Computed values

We ran MACE-MPA-0 (machine-learned potential) on Ge3 Mn2 Pd1 Sc3 (010) (space group #38) (16.9 Å slab) (remark: not the ground state) and found that its specific surface energy is 1.57 J m-2.

When Bi1 La3 Se2 (101̄0) (space group #164) (15.2 Å slab) is calculated with PBEsol, the specific surface energy is 1.06 J m-2.

We ran r2SCAN on the (11-20) surface of Fe3Co5 (space group P3m1) (6.1 Å film) and found that its specific surface energy is 2.12 J m-2.

We ran MACE-MPA-0 (machine-learned potential) on the (010) surface of Ba2SrReO6 (space group C2/m) (6.0 Å film) and found that its specific surface energy is 0.65 J m-2.